Computed values

Ru(CH2C(CH)CH2)(CO)3 adsorbed on Ru/Si-terminated CsCl-type RuSi(110)
functional: rev-vdW-DF2
nearest-neighbour Ru_ads–Si_surf distance: 2.41 angstrom
shortest adsorbate-surface Ru-Ru bond length: 2.85 angstrom
nearest-neighbour C_ads–Si_surf distance: 1.88 angstrom
nearest-neighbour C_ads–Ru_surf distance: 2.12 angstrom
r_max(C–C), adsorbate-internal bonds: 1.48 angstrom
longest Ru-C bond length in the adsorbate: 2.34 angstrom

Ru* on Ru(0001) in the presence of 15.7 preadsorbed Si* per nm², 1.02 nm² surface supercell
functional: rev-vdW-DF2
remark: the layer is metastable
nearest-neighbour Ru_ads–Si_surf distance: 2.25 angstrom